Calculated properties

* formation of the I⁺ fragment ion from gaseous AsHI⁺ by neutral loss of AsH: ωB97M-V//ωB97X-D3(BJ) (remark: not checked against measurements) D(0 K) 3.79 eV
* gas-phase dissociation MoCp(OMe)2⁻ → MoCp(OMe)⁻ + OCH3: ωB97M-V//ωB97X-D3(BJ) (remark: not checked against measurements) D(0 K) 3.59 eV
* TiOF⁻(g) → TiO⁻(g) + F(g): ωB97M-V//ωB97X-D3(BJ) (remark: not checked against measurements; a ground state's spin is unsure) D(0 K) 6.03 eV
* loss of CO⁺ from gaseous Pt(CO)2(PF3)⁺ to leave neutral Pt(CO)(PF3): ωB97M-V//ωB97X-D3(BJ) (remark: not checked against measurements) D(0 K) 7.00 eV
* the gas-phase dissociation YH2(NH2)⁻ → YH2⁻ + NH2: ωB97M-V//ωB97X-D3(BJ) (remark: not checked against measurements) D(0 K) 4.06 eV
* bond scission of TaS⁺ in vacuum leading to separated Ta⁺ and S: ωB97M-V//ωB97X-D3(BJ) (remark: not checked against measurements; a ground state's spin is unsure; an atom's spin-orbit lowering may be too small) D(0 K) 5.31 eV
* gas-phase dissociation SiCl3(acac)⁻ → SiCl3 + acac⁻, acac: acetylacetonato: ωB97M-V//ωB97X-D3(BJ) (remark: not checked against measurements) D(0 K) 3.08 eV
* the gas-phase dissociation ZrFCl⁻ → ZrCl⁻ + F: ωB97M-V//ωB97X-D3(BJ) (remark: not checked against measurements; a ground state's spin is unsure) D(0 K) 7.05 eV
* gas-phase dissociation PCl2(OEt)⁺ → PCl2⁺ + OEt: ωB97M-V//ωB97X-D3(BJ) (remark: not checked against measurements; a structure keeps a stray imaginary mode) D(0 K) 3.01 eV
* gas-phase dissociation VO(OiPr)⁺ → V(OiPr)⁺ + O: ωB97M-V//ωB97X-D3(BJ) (remark: not checked against measurements; unsure, as CCSD(T) disagrees) D(0 K) 5.02 eV
* the gas-phase dissociation GaBr3(C2H4)⁺ → GaBr2(C2H4) + Br⁺: ωB97M-V//ωB97X-D3(BJ) (remark: not checked against measurements) D(0 K) 5.56 eV
* gas-phase dissociation SnCl2(OMe2)⁻ (in loosely held pieces) → SnCl(OMe2) + Cl⁻: ωB97M-V//ωB97X-D3(BJ) (remark: not checked against measurements) D(0 K) 1.65 eV
* gas-phase dissociation InH3(OMe2)⁺ (rearranged) → InH2(OMe2)⁺ + H: ωB97M-V//ωB97X-D3(BJ) (remark: not checked against measurements; DFT may falsely share the charge between the ion's pieces) D(0 K) 0.13 eV
* the gas-phase dissociation MoBr2(CO)2⁺ → MoBr2(CO) + CO⁺: ωB97M-V//ωB97X-D3(BJ) (remark: not checked against measurements) D(0 K) 7.51 eV
* the gas-phase dissociation TiHCl⁻ → TiCl + H⁻: ωB97M-V//ωB97X-D3(BJ) (remark: not checked against measurements; a ground state's spin is unsure) D(0 K) 2.99 eV
* gas-phase dissociation ZrCp2Cl⁻ → ZrCpCl⁻ + Cp: ωB97M-V//ωB97X-D3(BJ) (remark: not checked against measurements; a ground state's spin is unsure) D(0 K) 4.36 eV
* gas-phase dissociation InCpMe⁺ → InMe + Cp⁺: ωB97M-V//ωB97X-D3(BJ) (remark: not checked against measurements) D(0 K) 3.69 eV
* gas-phase dissociation GaHMe⁺ → GaH⁺ + CH3: ωB97M-V//ωB97X-D3(BJ) (remark: not checked against measurements) D(0 K) 3.50 eV
* the gas-phase dissociation CuH(acac)⁺ (rearranged) → Cu(acac) + H⁺, acac: acetylacetonato: ωB97M-V//ωB97X-D3(BJ) (remark: not checked against measurements) D(0 K) 9.02 eV
* gas-phase dissociation Si(vinyl)Cl3⁻ → Si(vinyl)Cl2⁻ + Cl: ωB97M-V//ωB97X-D3(BJ) (remark: not checked against measurements) D(0 K) 2.73 eV
* the gas-phase dissociation guan⁻ → CH3CHNC(N(CH3)2)NCH(CH3)2 + CH3⁻, parent molecule: the neutral radical of the N,N'-diisopropyl-2-dimethylamidoguanidinato ligand: ωB97M-V//ωB97X-D3(BJ) (remark: not checked against measurements) D(0 K) 2.87 eV
* the gas-phase dissociation Te(SiMe3)F⁻ (rearranged) → TeF + SiMe3⁻: ωB97M-V//ωB97X-D3(BJ) (remark: not checked against measurements) D(0 K) 3.92 eV
* formation of the Br⁺ fragment ion from gaseous CoBr(CO)2⁺ by neutral loss of Co(CO)2: ωB97M-V//ωB97X-D3(BJ) (remark: not checked against measurements; the double hybrid and the other functionals disagree) D(0 K) 6.62 eV
* Br⁻ + VBr dissociation channel of isolated VBr2⁻: ωB97M-V//ωB97X-D3(BJ) (remark: not checked against measurements) D(0 K) 2.53 eV